DFT results

## m-hafnium(IV) oxide, zirconium–vacancy defect pair (ZrHf–VO), charge +1, spin 1/2, on the O site with 3 Hf at a mean 2.08 Å, about C1 symmetry, nucleus: Hf with 7 O at 2.05 to 2.25 Å, 3.4 Å from the atom with the most spin
DD-PBE0 on HSE06 geometries results
remark: the isotropic part lacks core polarization
¹⁷⁷Hf Fermi contact hyperfine interaction: 14.1 MHz
¹⁷⁷Hf anisotropic hyperfine parameter b (A∥ = a + 2b): 0.40 MHz